First-principles data

According to phonons alone in PBEsol, with the spins held in order, at 300 K, Ni6FeMn in P-6m2 has an electron mean free path due to electron-phonon scattering at 300 K of 29.4 nm and a resistivity due to electron-phonon scattering at 300 K of 6.07 μΩ·cm.

At the r2SCAN+U, Reuss's bound at 300 K level, Mn2CaO3 in P-3m1 shows a KR (300 K, r2SCAN+U) of 136.5 GPa.